Computed values

Zr5Ge2Sb [Fmmm], neutral antisite Sb on the Ge sublattice, 32-atom supercell, referenced to the pure elements | HSE06 (remark: doubtful: it includes the strain energy of another functional's geometry) | E_form: 0.23 eV
CoAl3 [P-1], neutral Al vacancy (site 5 of 7), Co-rich limit, 32-atom supercell | r²SCAN | E_form: 1.20 eV
CaSn2S5 [Pmmn], neutral Ca vacancy, 32-atom supercell, referenced to the pure elements | r²SCAN+D3(BJ) | E_form: 7.18 eV
Y2InSn2 [P4/mbm], neutral Sn vacancy, 30-atom supercell, referenced to the pure elements | HSE06 (remark: doubtful: it includes the strain energy of another functional's geometry) | E_form: 1.13 eV
MgPdGa [P-6m2], neutral Pd vacancy, 36-atom cell, from the pure elements | r²SCAN+SOC | E_form: 2.08 eV
Ga2AlN2P [P3m1], neutral N vacancy (next to 3 Al and 1 Ga), 24-atom supercell, referenced to the pure elements | PBEsol | E_form: 4.06 eV
In8PAs6Sb [Fmm2], neutral antisite Sb on the As sublattice (site 2 of 2), 32-atom supercell, referenced to the pure elements | r²SCAN | E_form: 0.47 eV
Pd3Sb2S2 [I213], neutral S vacancy, 28-atom supercell, referenced to the pure elements | MS1 (remark: doubtful: it includes the strain energy of another functional's geometry) | E_form: 1.22 eV
TiCoAl [Cmcm], neutral Al vacancy, 36-atom cell, from the pure elements | PBEsol | E_form: 3.10 eV
Ta2IrAl3 [P63/mmc], neutral Ir vacancy, 36-atom cell, from the pure elements | PBEsol | E_form: 3.29 eV
LuBiO4 [C2/c], neutral He interstitial defect, 24-atom supercell, referenced to the pure elements | MACE-MPA-0 (machine-learned potential) | E_form: 0.34 eV
Fr2ScTlBr6 [Fm-3m], neutral native Tl interstitial, 30-atom supercell, referenced to the pure elements | HSE06 (remark: doubtful: it includes the strain energy of another functional's geometry) | E_form: 2.37 eV
Te2Se [R3m], neutral Se vacancy, 48-atom cell, Te-rich | HSE06+D3(BJ) (remark: doubtful: it includes the strain energy of another functional's geometry) | E_form: 1.26 eV
Si7C5Ge2 [Imm2], neutral native Si interstitial, 28-atom supercell, referenced to the pure elements | LDA (remark: doubtful: it includes the strain energy of another functional's geometry) | E_form: 2.49 eV
HfMoSi4 [P4/mmm], neutral Si vacancy (9-fold site), 24-atom cell, from the pure elements | LDA (remark: doubtful: it includes the strain energy of another functional's geometry) | E_form: 2.45 eV
LiIO3 [P3], neutral Li vacancy, 30-atom supercell, referenced to the pure elements | MACE-MPA-0 (machine-learned potential) | E_form: 4.21 eV